Simulation summary

With DFT-r2SCAN, we obtain for a Bi-on-B substitution in Al7BN8 (Cm) (atomically ordered alloy) a distance from the Bi atom to its nearest neighbour, N (charge +2) of 2.11 Å, a displacement of the Bi atom from the lattice site (charge +2) of 0.09 Å, a distance from the Bi atom to its nearest neighbour, N (charge +1) of 2.20 Å, a displacement of the Bi atom from the lattice site (charge +1) of 0.11 Å, a distance from the Bi atom to its nearest neighbour, N (charge 0) of 2.28 Å and a displacement of the Bi atom from the lattice site (charge 0) of 0.12 Å.